Simulation summary

CaPbS2 (C2/m)
functional: GGA-PBEsol
formation energy: -1.4 eV/atom

LuNbAl4 (F-43m)
functional: MACE-MPA-0 (machine-learned potential)
formation energy: -0.4 eV/atom

ordered Hf0.25Zr0.75GeSb (I4mm)
functional: PET-OMAD-S (machine-learned potential)
formation energy: -0.7 eV/atom

ordered Sc0.4In0.4Al0.2N (R3m)
functional: r²SCAN
formation energy: -1.0 eV/atom

GaAl3N3P (Amm2)
functional: BEEF-vdW
formation energy: -0.8 eV/atom

Pb3Ga2O6 (I4/mmm)
functional: LDA
formation energy: -1.5 eV/atom

Mg2GeO4 (Cmc21)
functional: r²SCAN
formation energy: -2.5 eV/atom

ordered ZnS0.6Se0.2Te0.2 (R3m)
functional: PET-OMat-S (machine-learned potential)
formation energy: -0.7 eV/atom

MoGeAs (P4/nmm)
functional: MACE-MPA-0 (machine-learned potential)
formation energy: -0.1 eV/atom

Cu2AgAu (P2/m)
functional: HSE
formation energy: 0.0 eV/atom

YCuIn3 (I4mm)
functional: GGA-PBEsol
formation energy: -0.3 eV/atom

V6RhPd (Pm-3)
functional: BEEF-vdW
formation energy: -0.2 eV/atom

In2GaSe3 (C2/m)
functional: HSE06+D3(BJ)
formation energy: -0.6 eV/atom

RbCrS2 (R3m)
functional: r²SCAN
formation energy: -1.2 eV/atom

BaIn2H2 (P-3m1)
functional: PET-OMAD-S (machine-learned potential)
formation energy: -0.4 eV/atom

ordered In0.75Al0.25As0.25Sb0.75 (Amm2)
functional: GGA-PBEsol
formation energy: -0.1 eV/atom

Re3S5Te (Cm)
functional: HSE06+D3(BJ)
formation energy: -0.4 eV/atom

magnesium indium selenide (P-42m)
functional: PET-OMAD-S (machine-learned potential)
formation energy: -0.7 eV/atom

Fe2Co2Al (R-3m)
functional: PET-OMat-S (machine-learned potential)
formation energy: -0.2 eV/atom

HfZrGeN (P-6m2)
functional: r²SCAN-L
formation energy: -1.2 eV/atom

K3AgBr3I (Cm)
functional: r²SCAN+SOC
formation energy: -1.6 eV/atom

Ru3Ni3Ge2Si (P-62m)
functional: HSE
remark: doubtful: it includes the strain energy of another functional's geometry
formation energy: -0.4 eV/atom

Sc2SeP (R-3m)
functional: MACE-MPA-0 (machine-learned potential)
formation energy: -1.6 eV/atom

ordered Mg0.25Cd0.75Te (P3m1)
functional: r²SCAN+D3(BJ)-ATM
formation energy: -0.7 eV/atom